First-principles data

crystal  symmetry  system  functional  remark  result
elementary step Al(CH₃)₃* ⟶ Al(CH₃)₂* + CH₃* on RuAl(100) (Al termination) precovered with 11.2 CO/nm²  -  surface cell area 1.07 nm²  r²SCAN+rVV10//rev-vdW-DF2  the same calculation in rev-vdW-DF2 missed its lab check on clean surfaces' barriers; the surface itself rearranges; the layer rearranges into a higher form than its reference, and a lower one may exist; the path may rise further; only an estimate, as no saddle converged  TS energy vs. gas-phase reactant 3.47 eV
Cu  #225  random substitution of copper by manganese, concentration of 2.9 per 100 lattice sites, magnetic moments initialized parallel  PBEsol  from only two cells  average local moment magnitude 0.11 μB; largest absolute magnetic moment on any atom 3.46 μB
amorphous In-Ga-Zn-O (In:Ga:Zn = 10:1:1)  -  Zn atom (bonded to 4 O at 1.89 to 1.99 Å), melt-quench model no. 7, without defects  HSE06 on r²SCAN geometries  such values missed their lab check; a learned potential made the glass  QCC C_Q for Zn-67 30.8 MHz
interstitial H beneath the N-terminated (10-11) surface of ε-TaN  -  9.5 H/nm² adlayer (8 per cell), weakest-bound atom placed in its most stable position 2.15 to 4.3 Å beneath the surface, all others adsorbed  r²SCAN+rVV10 on rescaled rev-vdW-DF2 geometries  the same calculation in rev-vdW-DF2 missed its lab check on pure metals  relative energy vs. surface H 0.81 eV
amorphous In-Zn-O with In:Zn = 5:1  -  In atom (bonded to 5 O; to 6 O without the defect; 2.44 Å from the defect) at an O vacancy (charge 0; the missing O was bonded to 3 In; nearest metals In at 2.3 Å, In at 2.3 Å, In at 2.4 Å, In at 2.8 Å and In at 3.2 Å)  r²SCAN  not checked against measurements; a learned potential made the glass; with the core hole its sign may differ  initial-state In 1s core-level binding energy shift relative to the In average in the defect-free film 0.54 eV; initial-state ΔBE(In 1s) vs. the same atom without the defect 0.37 eV
hydroxylated m-ZrO₂(-111) slab with 4.5 bridge-bonded OH per nm² of surface  -  Si atom (bonded to 2 H and 2 N, and to O of the surface) of intact adsorbed SiH2(NEt2)2, adsorbed at a surface density of 0.75 × 10¹⁴ per cm²  PBEsol ΔSCF on r²SCAN+rVV10 geometries  its lab check passed, but had no case like this; a bond of the surface opens  Si 2p3/2 binding energy (referenced to the vacuum level of the adsorbate-free surface, calibrated to one measured line) 105.62 eV
a free-standing (010) film of 6 cation layers cut from polar orthorhombic (Pca21) Hf0.5Zr0.5O2  -  polar axis c, Hf and Zr in alternate planes, 2×1 cell, bare, doped with 2 N for O and 1 O vacancy per 53 Å² cell, dopants in the second cation layer  r²SCAN+rVV10  not checked against measurements  N dopant formation energy with NH₃ as the source and H₂O as the sink 2.694 eV per N; change in vacuum-level offset upon doping (face nearer the dopants minus far face) -0.34 eV
wurtzite AlN co-doped with Li (4.17% of cation sites) and Si (8.33% of cation sites)  -  zero stress, single Al₄₂Si₄Li₂N₄₈ SQS, lowest-energy unconstrained switching path found, 48 f.u. reversed  HSE06 on r²SCAN+rVV10 geometries  -  calculated bandgap energy (at the transition state) 4.50 eV
amorphous In-Zn-O with In:Zn = 1:2  -  O atom (neighbours Zn at 1.94 Å (which has 5 O), Zn at 1.97 Å (4 O), Zn at 1.97 Å (5 O), Zn at 2.02 Å (4 O); 2.39 Å from the defect) at interstitial H (charge -1; as H on metal; nearest metals Zn at 1.7 Å, Zn at 1.7 Å, Zn at 2.6 Å, Zn at 2.7 Å and Zn at 2.9 Å)  r²SCAN  such values missed their lab check; a learned potential made the glass; usually not the lowest form at this charge; includes a lasting rearrangement of the glass  oxygen-17 quadrupolar coupling C_Q 2.16 MHz; EFG asymmetry parameter η 0.46
W  Im-3m  Ta migration by the vacancy mechanism, path: the lowest for long-range travel, on W's site, paired with a vacancy of W  PBEsol  this method missed its lab check  migration barrier at a hydrostatic volumetric strain of -1.5% 1.757 eV; migration barrier at a hydrostatic volumetric strain of +1.5% 1.717 eV; migration energy at -2% biaxial strain in the (110) plane for the most favorable orientation 1.621 eV; migration energy at +2% biaxial strain in the (110) plane for the most favorable orientation 1.587 eV; lowest migration barrier over all orientations with uniaxial stress along [100] giving -1% strain 1.734 eV; lowest migration barrier over all orientations with uniaxial stress along [100] giving +1% strain 1.724 eV
wurtzite AlN with Mg on 16.7% of the cation sites and Ti on 16.7% of the cation sites  -  (0001) film at +2% biaxial strain, one quasi-random Al32Mg8Ti8N48 cell, uniform polarization reversal through the layered hexagonal structure  PBEsol  the same calculation in r2SCAN+rVV10 missed its lab check; real films switch at far lower fields  intrinsic coercive field for forward switching, from the steepest slope of the energy path 11.8 MV/cm; E_c,int from the path's maximum slope, backward direction 11.4 MV/cm
transition state of the gas-phase protolysis MoO2F2 + (CH3)2NNH2 → MoO2(CH3N(CH3)NH)F + HF  -  reaction path with spin multiplicity 1  ωB97X-D3(BJ)  -  imaginary frequency ν‡ (absolute value) 620 cm-1; Hirshfeld partial charge summed over the first reactant's atoms -0.26 e
the reaction NO* → N* + O* on Sc/Si-terminated ScSi(010) (axes c < a < b)  -  -  harmonic transition-state theory on rev-vdW-DF2  this method missed its lab check on barriers  log10 of the reverse reaction rate per site in s⁻¹ at unit coverages and 300 °C -8.0
Mo₃Al  #223  Si solute, element-rich limits at μ_i = μ_i(pure element) or where a vacancy formation energy reaches zero, other compounds neglected  optB86b-vdW on r²SCAN geometries  the same calculation in r2SCAN missed its lab check; this route is in doubt  equilibrium activation energy for diffusion by the Mo vacancy mechanism, relative to its most stable site (Mo-rich limit) 7.02 eV; equilibrium activation energy for diffusion by the Mo vacancy mechanism, relative to its most stable site (Al-rich limit) 5.50 eV
a shorted capacitor of wurtzite Al0.67Sc0.33N (0001) on Mo(110) and under Al(111)  -  8 cation planes thick, ordered alloy with zigzag chains of the rarer cation, bcc Mo and fcc Al strained to fit the film, abrupt single-domain model, polarized toward the top interface  PBEsol with a finer k-mesh on r²SCAN+rVV10 geometries  the same calculation in HSE06 missed its lab check  conduction-band offset from the electrode Fermi level (P away from the interface) 0.79 eV; electron SBH at the interface on the head side of the polarization vector 0.84 eV; hole injection barrier at the electrode from which the polarization points away 2.03 eV; p-type Schottky barrier with polarisation pointing towards the interface 1.98 eV
Si-N bond breaking by 2 HF (aqueous, Si3N4 cluster model Si(NH₂)F₂-N(SiH₃)₂)  -  3 extra explicit H2O, [preassociated etchant] = 1 M, associative mechanism  LC-ωPBE-D3(BJ)/SMD//B3LYP-D4  this method missed its lab check  relative Gibbs energy of the pre-reactive complex (25 °C, separated reactants as zero) 36.0 kJ mol⁻¹; Gibbs energy change from the separated reactants to the first intermediate (adduct) at 25 °C -29.6 kJ mol⁻¹; Gibbs free energy ΔG at 25 °C of the second transition state, in which the Si–F bond forms and hydrogen is transferred, referenced to infinitely separated reactants -19.9 kJ mol⁻¹; ΔG(IM2) relative to isolated reactants (adduct, T = 25 °C) -48.9 kJ mol⁻¹; free energy at 25 °C of the third activated complex (2 hydrogen transfers) with the separated reactants taken as zero -44.5 kJ mol⁻¹; Gibbs energy of the third reaction intermediate (adduct) minus the summed Gibbs energies of the individual reactants at 25 °C -94.2 kJ mol⁻¹
amorphous Ga-Zn-O with Ga:Zn = 1:1  -  O atom (bonded to 2 Ga and 1 Zn; 2.68 Å from the defect) at interstitial H (charge -1; as H on metal; nearest metals Ga at 1.6 Å, Zn at 1.7 Å, Zn at 2.7 Å, Ga at 2.7 Å and Ga at 3.2 Å)  r²SCAN  such values missed their lab check; a learned potential made the glass; usually not the lowest form at this charge; includes a lasting rearrangement of the glass  oxygen-17 quadrupolar coupling C_Q 5.58 MHz; EFG asymmetry parameter η 0.51
amorphous In-Ga-Zn oxide (In:Ga:Zn = 3:1:2)  -  In atom (bonded to 6 O; 3.30 Å from the defect) at interstitial H (charge +1; as a hydroxyl; nearest metals Zn at 2.3 Å, Zn at 2.5 Å, Zn at 2.8 Å, Ga at 3.1 Å and Zn at 3.1 Å)  r²SCAN  such values missed their lab check, which had only other elements; a learned potential made the glass; the sign means little, as η is near 1  quadrupole coupling constant C_Q of ¹¹⁵In 62 MHz; EFG asymmetry parameter η 0.94
amorphous InGaZnO4 with 6.9 OH per nm²  -  loss peak (mostly the symmetric C-H stretch of CH3 bonded to N) in the infrared difference spectrum (after less before, reacting groups only, field normal to the surface, 20 cm-1 line width) of the step O-H* + O-SiMe2(NMe2)* → (O)2SiMe2* + HNMe2 (earlier: SiMe2(NMe2)2 binds at O-H and loses NMe2 as HNMe2), 1.2 nm² cell  r²SCAN+rVV10  such values missed their lab check in r2SCAN+rVV10; one small patch, and a learned potential made the glass; the product may have lower forms  harmonic normal-mode frequency 2970 cm-1
non-crystalline Ga₂O₃  -  O atom (bonded to 3 Ga; 3.24 Å from the defect) at an O vacancy holding two H (charge +2; as one H on metal and a hydroxyl; the missing O was bonded to 3 Ga; nearest metals Ga at 1.8 Å, Ga at 1.8 Å, Ga at 2.3 Å, Ga at 2.9 Å and Ga at 3.3 Å)  HSE06 on r²SCAN geometries  such values missed their lab check; a learned potential made the glass  oxygen-17 quadrupolar coupling C_Q 7.46 MHz
C  Fd-3m  B on C's site next to O on C's site, charge -2, C1 symmetry, atom: the defect's O, with 1 C and 1 B as neighbours  r²SCAN  -  ∠C–O–B 127 degrees
Mo(CH₂CHCHCH₂)₃(ads) → Mo(CH₂CHCHCH₂)₂(ads) + CH₂CHCHCH₂(ads) on Mo(110)  -  -  rev-vdW-DF2  this method missed its lab check; the barrier may be far too high, as the path may not begin at the reactant's lowest pose; no saddle, as the path falls straight to the products  barrier along the proposed path, relative to the adsorbed reactant 1.33 eV
gas-phase oxidative-addition pathway from RhCl₃ + H₂O to RhH(OH)Cl₃  -  -  PBE0-D3(BJ)//ωB97X-D3(BJ)  the same calculation in ωB97M-V missed its lab check on transition metals' reaction enthalpies; a ground state's spin is unsure; a species has a lower, rearranged form  molar reaction enthalpy Δ_rH at T = 298 K 83.3 kJ mol⁻¹
the gas-phase protolysis Ta(NH2)I4 + NH3 → Ta(NH2)2I3 + HI  -  -  ωB97X-D3(BJ)  -  length of the reacting Ta–I bond in the first reactant 2.67 Å; Ta–I Mayer bond order in the first reactant (reacting bond) 1.12; Hirshfeld charge of Ta in the first reactant 0.44 e; H–N bond length (reacting bond, second reactant) 1.01 Å; H–N Mayer bond order in the second reactant (reacting bond) 1.00